Computed values

With r2SCAN meta-GGA, we obtain for hafnium diffusion along the Σ5 (310)[001] symmetric tilt grain boundary in fcc rhodium (remark: this method missed its lab check; may depend on the cell's width) an E_m(Hf_i) along [1-30], interstitial or interstitialcy of 1.60 eV.